Q: What does phonons at Γ and the response to a field (r2SCAN+rVV10) give for chalcopyrite InGaP2 (I-42d) (temperature: 300, bands: hse06, carriers: holes, doping: 19)?
A: The relative permittivity εr (static, AMSET input) is 12.1 and the effective energy of the polar optical phonons is 44 meV.

Q: What does phonons at Γ and the response to a field (r2SCAN) give for Sc4C3 (I-43d)?
A: The relative permittivity εr (static, AMSET input) is 51.9 and the effective energy of the polar optical phonons is 56 meV.